DFT results

Task: estimate the DFT-PBEsol result for Zn3MoO6 [R-3, no. 148].
Answer: electron effective mass m* 0.90 m0

Q: What does DFT-r2SCAN give for GaAlB2N4 [R3m, no. 160]?
A: The electron effective mass m* is 0.41 m0.

Q: What does DFT-PBEsol give for Li4BaBi2 [R-3m, no. 166]?
A: The electron effective mass m* is 0.35 m0.

Task: estimate the DFT (LDA) result for Al2PNbO8 [Cmmm, no. 65].
Answer: electron effective mass m* 0.94 m0

Q: What does r2SCAN+D3(BJ) give for Ca2CdI6 [P-31m, no. 162] (remark: doubtful)?
A: The electron effective mass m* is 0.58 m0.

Q: What does DFT-r2SCAN give for HgAsP [R3m, no. 160]?
A: The electron effective mass m* is 0.25 m0.

Q: What does optB88-vdW give for YInS2 [R-3m, no. 166]?
A: The electron effective mass m* is 1.27 m0.

Q: What does DFT-PBEsol give for Rb2HfCl2Br4 [C2/m, no. 12] (remark: doubtful)?
A: The electron effective mass m* is 1.35 m0.